Calculated properties

In₂Ga₄ScAlSe₁₂ in P1, +1.5% (010) biaxial strain; DFT (PBEsol); average electron effective mass 0.18 m_0
strontium aluminum tantalate in P4/mmm; DFT (PBEsol) (remark: doubtful); average electron effective mass 0.40 m_0
SnTiS4 in P3m1; r2SCAN+D3(BJ); average electron effective mass 0.89 m_0
AgTlTe in Pnma, +1.6% biaxial strain in the (001) plane; DFT (PBE); average electron effective mass 0.18 m_0